When the gas-phase protonolysis TS for WF$_{6}$ + HBr → WBrF$_{5}$ + HF (along the singlet reaction coordinate) is calculated with ωB97X-D3(BJ), the imaginary frequency ν‡ (absolute value) is 611 cm-1 and the Hirshfeld fragment charge (first reactant) is -0.07 e. We ran DFT-PBEsol on diffusion of the interstitial F along the (112)[1-10] symmetric tilt grain boundary in C11b MoSi2 (remark: not checked against measurements; some host atoms leave their sites in the lowest form; not relaxed in its magnetic state) and found that its activation energy for migration along [11$\bar{1}$] is 1.62 eV, its excess migration barrier over bulk for the easiest direction is 1.32 eV and its migration barrier in the easiest direction minus the bulk's, plus the segregation energy is -1.89 eV. We ran LAK on r2SCAN geometries on an O atom (bonded to 1 In and 2 Ga at 1.86 to 2.08 Å) in a-InGaZnO (In:Ga:Zn = 2:3:1) (pristine, quenched model 6) (remark: such values missed their lab check; a learned potential made the glass) and found that its NQCC C_Q for ¹⁷O is 5.10 MHz. When a Si atom (bonded to 4 O at 1.60 to 1.65 Å; 4.8 Å from the defect's centre; 3.0 Å into the amorphous SiO2 from the interface) at interstitial H (charge +1; 4.8 Å into the amorphous SiO2 from the interface) in a stack of SiO$_{2}$ on the (001) surface of Si$_{0.75}$Ge$_{0.25}$ constrained in plane to the silicon lattice is calculated with HSE06 ΔSCF (remark: atoms' shifts narrowly missed their lab check; one small model of the interface; the alloy is an ordered stand-in; the frozen core made Si's shifts 12% too large in test molecules), the Si 2p core-level shift (CLS) referenced to the same atom in the defect-free cell is 0.70 eV. When a vacancy–Mn defect pair (V$_{\mathrm{N}}$–Mn$_{\mathrm{Ga}}$) in gallium(III) nitride (charge +3, spin 2, about Cs symmetry, nucleus: N with 1 Mn at 1.88 Å and 3 Ga at 1.93 to 1.99 Å, 1.88 Å from the atom with the most spin, mean of 2 alike) is calculated with DD-PBE0 on HSE06 geometries, the a$_{iso}$(¹⁴N) is 0.36 MHz, the ¹⁴N anisotropic hyperfine constant b (A∥ = a + 2b) is -1.24 MHz, the ¹⁴N quadrupole coupling constant e²qQ/h is -1.15 MHz and the N↑ − N↓ in the atom's Voronoi cell is 0.026 electrons. When the elementary step CH$_{3}$CH$_{2}$I* → CH$_{2}$CH$_{2}$I* + H* on I-covered Mo(110) with 5.3 preadsorbed I atoms per nm² (simulation cell of 1.12 nm² in the surface plane) is calculated with harmonic transition-state theory on rev-vdW-DF2 (remark: this method missed its lab check on clean surfaces' barriers; the layer rearranges into a higher form than its reference, and a lower one may exist; the barrier may be too high, as the path starts above the reactants' lowest state; the saddle is mainly another motion than the bond's breaking; further bonds break past the saddle), the log10 of the reverse reaction rate per site in s⁻¹ at unit coverages and 300 °C is 12.3. We ran HSE06 ΔSCF on r2SCAN geometries on a vacancy of Sb next to interstitial H in zinc-blende GaSb in F-43m (charge 0, atom: Ga with 1 H at 1.57 Å and 3 Sb at 2.64 to 2.66 Å, 1.6 Å from the defect) (remark: such values missed their lab check, which had only other elements; one k-point can split like atoms by about 0.3 eV) and found that its Ga 2p XPS chemical shift relative to the defect-free host is -0.30 eV. We ran r2SCAN+rVV10 on the band of the symmetric C-H stretch of CH3 bonded to In (2 modes per cell) at the reacting site after the step InMe3 → InMe2* + Me* on bare Rh(111) (1.0 nm² cell) (remark: such values missed their lab check in r2SCAN+rVV10; the product may have lower forms) and found that its minimum harmonic wavenumber among the band's modes is 3006 cm-1 and its harmonic vibrational frequency of the band's highest mode is 3017 cm-1. When AlN (wurtzite), O content 6.25% of anion sites, compensating cation vacancies 2.08% of cation sites ((0001) film at 0% biaxial strain, Al47N45O3 cell, uniform polarization reversal through the layered hexagonal structure) is calculated with DFT-r2SCAN (remark: the same calculation in r2SCAN+rVV10 missed its lab check; real films switch at far lower fields), the intrinsic E$_{c}$ from the steepest slope of the path (forward) is 38.9 MV/cm and the homogeneous-switching coercive field from the path's steepest slope, backward is 38.9 MV/cm. We ran rev-vdW-DF2 on the CH$_{4}$ adsorbate on the Al$_{3}$Sc(111) slab with mixed Al–Sc termination and a pre-existing adlayer of 8.6 CH$_{3}$ units per nm² (simulation cell of 1.16 nm² in the surface plane) (remark: this method missed its lab check on clean surfaces) and found that its E$_{ads}$ (negative if bound) is -0.17 eV and its change in E$_{ads}$ with respect to the pristine surface (positive = less strongly bound) is 0.02 eV. We ran DFT-r2SCAN on an O atom (neighbours In at 2.02 Å (which has 4 O), In at 2.09 Å (5 O), In at 2.12 Å (4 O); 3.28 Å from the defect) at interstitial H (charge -1; as H on metal; nearest metals In at 1.8 Å, In at 2.0 Å, Ga at 2.7 Å, In at 3.5 Å and In at 3.6 Å) in amorphous oxide of In and Ga in the atomic ratio 2:1 (remark: not checked against measurements; a learned potential made the glass; usually not the lowest form at this charge; includes a lasting rearrangement of the glass; without the cell's charged background, about 0.2 eV higher per unit of positive charge; with the core hole its sign may differ) and found that its initial-state contribution to the O 1s binding energy shift from the average over O atoms in the defect-free film is 0.57 eV and its defect-induced initial-state shift in the O 1s binding energy of the same atom is 0.39 eV. We ran HSE06 ΔSCF on r2SCAN+rVV10 geometries on a Zn atom (in C2H5Zn; bonded to C, and to 3 S of the surface) of the adsorbed product of the step S-H* + ZnEt2 → S-ZnEt* + C2H6 on zinc-blende ZnS(110) with 1 H$_{2}$S per top Zn (⅓ dissociated into SH and H) (coverage = 0.82/nm2) (remark: its lab check passed, but had no case like this; the surface is metastable, as it has a lower form; the product may have lower forms) and found that its Zn 2p3/2 relative binding energy (substrate line set to zero) is -0.71 eV. We ran r2SCAN on r2SCAN+rVV10 geometries on 2H-WSe$_{2}$ (space group P63/mmc) with Sb replacing 1% of the Se atoms (3.2×10²⁰ cm⁻³) (ordered uncharged dopants in a bulk layered crystal, r2SCAN+rVV10-optimized lattice of the undoped material, spin-orbit effects ignored) (remark: not checked against measurements) and found that its separation above the conduction band edge of the valley at 0.25 of the way from K to H, undoped host is 0.255 eV, its change upon doping in the energy offset from the CBM of the conduction valley at fractional position 0.25 on the path from K to H is 0.005 eV, its undoped-host depth of the valence-band extremum at K below the valence-band edge is 0.225 eV and its variation with doping of the valence-band valley depth at K below the VB maximum is -0.053 eV. When a C atom (in a molecule with no bond to the surface; bonded to H and 2 N) of intact adsorbed imidazole on α-cristobalite SiO$_{2}$(101) surface with 2.4 OSi(CH3)3 and 2.4 OH groups per nm² (coverage = 0.61/nm2) is calculated with PBEsol ΔSCF on r2SCAN+rVV10 geometries (remark: its lab check passed, but had no case like this; one of several forms of this termination), the C 1s binding energy (referenced to the vacuum level of the adsorbate-free surface, calibrated to one measured line) is 291.12 eV. We ran a collision-limit estimate on ωB97M-V//PBE0-D3(BJ) on the gas-phase reaction Hf(OMe)3(OSiMe3) → Hf(OMe)3 + OSiMe3 (remark: not checked against measurements) and found that its maximum possible log10 k∞ at 200 °C, k∞ in s⁻¹ is -42.5, its maximum possible log10 k∞ at 300 °C, k∞ in s⁻¹ is -31.5 and its maximum possible log10 k∞ at 400 °C, k∞ in s⁻¹ is -23.7. When Co incorporated on the Hf sublattice (Co$_{\mathrm{Hf}}$) in monoclinic hafnium dioxide in P2$_{1}$/c (charge state -2, 3 unpaired electrons, free-carrier scattering neglected, directionally averaged) is calculated with HSE06 (partly with r2SCAN force constants) + T-matrix and Boltzmann transport (remark: the same calculation in r2SCAN missed its lab check on dopants that give free carriers; the defect's scattering is probably a little low; leaves out scattering by the defect's spin or reorientation; the host's anharmonic force constants fit less well than usual), the defect concentration giving Δκ$_{L}$/κ$_{L}$,0 = −10% at 300 K is 6.8e+19 per cm³ and the defect concentration giving Δκ$_{L}$/κ$_{L}$,0 = −50% at 300 K is 1e+21 per cm³. When Bi incorporated on the Ca sublattice (Bi$_{\mathrm{Ca}}$) in cubic calcium difluoride is calculated with r2SCAN with HSE06 band edges (remark: spin-orbit coupling matters here, and is left out; the host's gap may be too narrow), the E(+1/-1) - E$_{VBM}$ is 7.11 eV, the E$_{CBM}$ - E(+1/-1) is 2.34 eV, the E(-1/-2) - E$_{VBM}$ is 7.64 eV and the E$_{CBM}$ - E(-1/-2) is 1.81 eV. When an ordered monolayer of the thiol C10H5F17S (R-SH → RS* + H*, R = 1H,1H,2H,2H-perfluorodecyl, H* on a surface anion) on bare tetragonal SrTiO3(001), SrO-ended (3.3 molecules/nm², 1 per cell) is calculated with rev-vdW-DF2, the n(gauche) for the tail bonds is 0 per cell, the average number of molecule–surface bonds is 2 per molecule and the bond length ⟨r(S_mol–Sr_surf)⟩ is 3.03 angstrom. We ran DFT-HSE06 on Ga incorporated on the Zr sublattice (Ga$_{\mathrm{Zr}}$) in monoclinic zirconium oxide in P2$_{1}$/c (M$_{tot}$ = 2 μ_B at q = +1, M$_{tot}$ = 1 μ_B at q = 0, metastable state at q = +1) (remark: the same atoms are lower as another defect) and found that its total mass-weighted distortion ΔQ (+1/0) is 2.61 amu^½ Å and its max. atomic displacement, +1/0 is 0.15 angstrom. When the Si etch reaction in which HF$_{2}$⁻(aq) accompanied by NH$_{4}$⁺(aq) cleaves the Si-Si bond of the model cluster Si(SiH$_{3}$)$_{2}$F-SiH$_{3}$ (explicit solvation by 3 extra waters, 1 molar etchant in preassociated form, associative channel) is calculated with ωB97M-V/SMD//B3LYP-D4 (remark: this method missed its lab check; the change with temperature is unreliable), the ΔG‡ at 80 °C (maximum rise in G from the reactants or any prior minimum) is 96.9 kJ mol⁻¹ and the log10 of the Eyring rate constant per bond (s⁻¹) at 80 °C and 1 M preassociated etchant is -1.5. We ran r2SCAN ΔSCF on an In atom (with a share of the trapped electrons; neighbours O at 2.08, 2.12 and 2.31 Å; nearest metal Zn at 2.61 Å; 1.79 Å from the defect) at an O vacancy holding one H (charge -1; as H on metal; the missing O was bonded to 2 In and 2 Zn; nearest metals Zn at 1.7 Å, In at 1.8 Å, Zn at 2.0 Å, In at 2.4 Å and In at 3.5 Å) in a-InGaZnO (In:Ga:Zn = 2:1:3) (remark: not checked against measurements; a learned potential made the glass; it may ionize in a larger cell; metals trap two of the electrons, and in HSE06 such forms are almost never as stable as charge +1; without the cell's charged background, about 0.2 eV higher per unit of positive charge) and found that its core-electron binding energy shift ΔCEBE of In 3d from the In mean in the defect-free film is -0.65 eV. When Ca on Y's site next to interstitial H in cubic Y2O3 in Ia-3 (charge -1, spin 1/2, on the Y site with 6 O at a mean 2.28 Å, about C1 symmetry, nucleus: Y with 6 O at 2.24 to 2.33 Å and 1 H at 2.32 Å, 2.32 Å from the atom with the most spin) is calculated with PBEsol on HSE06 geometries (remark: this charge is never the stable one), the N↑ − N↓ in the atom's Voronoi cell is -0.001 electrons. When an O atom (neighbours Ga at 1.94 Å (which has 3 O), In at 2.11 Å (5 O), In at 2.20 Å (5 O), In at 2.28 Å (6 O); 3.57 Å from the defect) at an O vacancy holding one H (charge 0; as H on metal; the missing O was bonded to 2 In and 1 Ga; nearest metals Ga at 1.9 Å, In at 2.3 Å, Zn at 2.7 Å, In at 2.7 Å and In at 3.6 Å) in a-InGaZnO$_{4}$ (cooling rate 270 K/ps) is calculated with DFT-r2SCAN (remark: not checked against measurements; a learned potential made the glass; it may ionize in a larger cell; this form is never the stable one in HSE06), the ¹⁷O isotropic hfcc is -79.1 MHz, the smallest-magnitude principal component of the oxygen-17 hyperfine interaction is -70.2 MHz, the oxygen-17 principal hyperfine parameter A of intermediate magnitude is -70.4 MHz and the largest-magnitude principal value of the ¹⁷O hyperfine tensor is -96.7 MHz. We ran PBEsol ΔSCF on r2SCAN+rVV10 geometries on a C atom (in a molecule with no bond to the surface; bonded to H, 2 C and Ru; one of 10 alike) of intact adsorbed RuCp2 on amorphous Al$_{2}$O$_{3}$ with 7.2 OH groups/nm² (coverage = 0.90/nm2) (remark: its lab check passed, but had no case like this; one small patch, and a learned potential made the glass; the surface is metastable, as it has a lower form) and found that its C 1s binding energy (referenced to the vacuum level of the adsorbate-free surface, calibrated to one measured line) is 289.48 eV.